At the PBEsol ΔSCF on r2SCAN+rVV10 geometries level, a Cl atom (bonded to Al of the surface) of the adsorbed product of the step TiCl4 → TiCl3* + Cl* on bare Al(111) (coverage 0.91 per nm²) (remark: not checked against measurements; the product may have lower forms) shows a Cl 2p3/2 BE shift (after adding the work function of the surface without adsorbates, reference: Cl attached to Ti in TiCl₄ vapor) of -3.74 eV.
At the HSE06 ΔSCF on r2SCAN+rVV10 geometries level, a Cl atom (in Cl4Ta; bonded to Ta, and to Zn of the surface) of reacted TaCl5 (split into Cl4Ta (on O and Zn) and Cl (on Zn)) on hydroxylated wurtzite ZnO(0001), with 5.6 bridging OH per nm² (coverage 0.92 per nm²) (remark: not checked against measurements; the slab has an unscreened polarization field; other products may be lower) shows a ΔBE Cl 2p3/2 vs. gaseous TaCl₅ reference averaged over 5 Cl atoms bonded to Ta of -4.23 eV.
According to HSE06 ΔSCF on r2SCAN+rVV10 geometries, a Cl atom (bonded to Si; Cl-Si 2.04 Å; one of 4 alike) of intact adsorbed Si2Cl6 on unpassivated germanium (100) in the p(2×2) tilted-dimer structure (coverage 0.78 × 10¹⁴ cm⁻²) (remark: not checked against measurements; at best metastable, as a reacted form is lower) has a Cl 2p3/2 core-level shift (CLS) from the line of Cl bound to Si in gas-phase Si₂Cl₆ of -2.24 eV.
At the HSE06 ΔSCF on r2SCAN+rVV10 geometries level, a Cl atom (in ClH2Si; bonded to Si, and to La of the surface) of reacted SiH2Cl2 (split into ClH2Si (on La and O) and Cl (on La)) on clean h-La₂O₃(0001) surface (coverage 0.83 × 10¹⁴ cm⁻²) (remark: not checked against measurements; other products may be lower; a little less sure, as it converged slowly) shows a Cl 2p3/2 core-level shift (CLS) from the line of Cl bound to Si in gas-phase SiH₂Cl₂ of -2.05 eV.
At the r2SCAN ΔSCF on r2SCAN+rVV10 geometries level, a Cl atom (in Cl4Si2; bonded to Si) of reacted Si2Cl6 (split into Cl4Si2 (on N and Si) and 2 × Cl (on Si)) on adsorbate-free β-Si₃N₄(0001) (coverage 0.67 × 10¹⁴ cm⁻²) (remark: not checked against measurements; the surface is metastable, as it has a lower form; other products may be lower) shows a Cl 2p3/2 core-level shift (CLS) from the line of Cl bound to Si in gas-phase Si₂Cl₆ of -0.84 eV, an initial-state contribution to the Cl 2p3/2 core-level shift relative to Cl bonded to Si in gas-phase Si₂Cl₆ of 0.34 eV and a final-state component ΔE_final of the Cl 2p3/2 shift from Cl bonded to Si in Si₂Cl₆ gas of -1.18 eV.
According to RPBE ΔSCF on r2SCAN+rVV10 geometries, a Cl atom (bonded to 3 W of the surface; one of 3 alike) of reacted NbCl5 (split into Cl2Nb (on W) and 3 × Cl (on W)) on pristine W(110) (coverage 0.88 × 10¹⁴ cm⁻²) (remark: not checked against measurements; other products may be lower) has a ΔE_B(Cl 2p3/2) + Φ(adsorbate-free surface), relative to the average over 5 Cl bonded to Nb in gaseous NbCl₅ of -1.54 eV.
According to RPBE ΔSCF on r2SCAN+rVV10 geometries, a Cl atom (bonded to Si, and to Ir of the surface) of intact adsorbed SiMeCl3 on Ir(111), with a quarter layer of O in fcc hollows (2×2) (coverage 0.98 per nm²) (remark: not checked against measurements; at best metastable, as a reacted form is lower) has a core-level Cl 2p3/2 binding-energy shift (relative to Cl bonded to Si in gaseous SiMeCl3, after adding the adsorbate-free surface's work function) of -1.14 eV.
At the PBEsol ΔSCF on r2SCAN+rVV10 geometries level, a Cl atom (in Cl4Ta; bonded to Ta; one of 2 alike) of reacted TaCl5 (split into Cl4Ta (on Hf and O) and Cl (on Hf)) on clean monoclinic HfO₂(001) slab (coverage 0.95 × 10¹⁴ cm⁻²) (remark: not checked against measurements; the surface is metastable, as it has a lower form; other products may be lower) shows a ΔBE Cl 2p3/2 vs. gaseous TaCl₅ reference averaged over 5 Cl atoms bonded to Ta of -1.97 eV.
According to r2SCAN ΔSCF on r2SCAN+rVV10 geometries, a Cl atom (bonded to Si; Cl-Si 2.20 Å) of intact adsorbed Si2Cl6 on clean Si₀.₅Ge₀.₅(100)-p(2×2) with buckled dimers (coverage 0.82 × 10¹⁴ cm⁻²) (remark: not checked against measurements; one random arrangement of the alloy; at best metastable, as a reacted form is lower) has a Cl 2p3/2 core-level shift (CLS) from the line of Cl bound to Si in gas-phase Si₂Cl₆ of -3.29 eV, an initial-state contribution to the Cl 2p3/2 core-level shift relative to Cl bonded to Si in gas-phase Si₂Cl₆ of -1.22 eV and a final-state component ΔE_final of the Cl 2p3/2 shift from Cl bonded to Si in Si₂Cl₆ gas of -2.07 eV.
At the HSE06 ΔSCF on r2SCAN+rVV10 geometries level, a Cl atom (bonded to Hf, and to Si of the surface) of intact adsorbed HfCl4 on unpassivated Si(111) surface in the 2×2 adatom–rest-atom structure (coverage 0.65 × 10¹⁴ cm⁻²) (remark: not checked against measurements; the real surface's full reconstruction is left out; partly dissociated, with a bond stretched by over 18%; at best metastable, as a reacted form is lower) shows a Cl 2p3/2 core-level shift (CLS) from the line of Cl bound to Hf in gas-phase HfCl₄ of -2.03 eV.